DFT results

ωB97X-D3(BJ) run on protonolysis reaction PtCl2(CO)2 + HN(CH3)2 → Pt(N(CH3)2)Cl(CO)2 + HCl in the gas phase finished: Pt-Cl distance (reacting bond in the first reactant) = 2.28 Å, Pt-Cl Mayer bond order (reacting bond in the first reactant) = 0.81, Hirshfeld charge on the Pt in the first reactant = 0.33 e, H-N distance (reacting bond in the second reactant) = 1.01 Å, H-N Mayer bond order (reacting bond in the second reactant) = 0.98
r2SCAN ΔSCF on r2SCAN+rVV10 geometries run on non-crystalline HfO2 carrying 6.7 fluorine atoms per nm² of surface, O atom (in C2H3O2; bonded to C, and to Hf of the surface; one of 2 alike) of reacted acetic acid (split into C2H3O2 (on Hf) and H (on O)), at a coverage of 0.84/nm² (remark: its lab check passed, but had no case like this; one small patch, and a learned potential made the glass; the surface is metastable, as it has a lower form; other products may be lower) finished: core-level O 1s binding energy (from the vacuum level of the adsorbate-free surface, calibrated to one measured line) = 537.87 eV, core-level O 1s binding-energy shift (relative to the substrate's own line) = 2.24 eV, initial-state part of the O 1s shift (relative to the substrate's own line) = 1.09 eV, final-state (screening) part of the O 1s shift (relative to the substrate's own line) = 1.15 eV